r²SCAN run on orthorhombic Sc2NbVO8 in Amm2, #38 (remark: doubtful) finished: hole mass (harmonic mean over directions) = 2.262 m_e
r²SCAN run on tetragonal SrNbIr2Al in I-4m2, #119, tungsten incorporated on the niobium sublattice, 1-in-5 replacement finished: density of states within about 0.4 eV of the Fermi level = 0.764 states/eV per atom